First-principles data

Crystal; Space group; Case; Method; Result
InK5Se4(001) surface; No. 11; -; r2SCAN+rVV10; surface energy 0.29 J/m²
Er3Ru4Al12; P63/mmc; gap: HSE06, wavelength: 365, period: 100, width: 30, height: 150; Meep, on r2SCAN; "wire-grid extinction ratio at 365 nm 29.0 dB; wire-grid transmittance at 365 nm 65 %"
TaGdO3; No. 4; -; r²SCAN; "shear modulus 71 GPa; Young's modulus 188 GPa"
BeCu2Ni2Lu; No. 65; -; r²SCAN; resistivity at 300 K 10.2 μΩ cm
SnCa3Br3; No. 221; -; r²SCAN; energy of formation -1.62 eV per atom
Ga2PSe; No. 156; -; r2SCAN+rVV10; energy of formation -0.57 eV per atom
MgLi; No. 227; -; r²SCAN; bulk modulus 25 GPa
ZrHfAsTe; No. 160; -; r2SCAN+rVV10; "shear modulus 53 GPa; Young's modulus 138 GPa"
AuHg2; I4/mcm; -; r²SCAN; "shear modulus 8 GPa; Young's modulus 24 GPa"
HgSrBaGe; No. 216; -; r²SCAN; net moment 0.00 μB per atom
CuAlAs2; P-421m; -; r2SCANh; net moment 0.00 μB per atom
RbTeO3; No. 225; -; r²SCAN; bulk modulus 141 GPa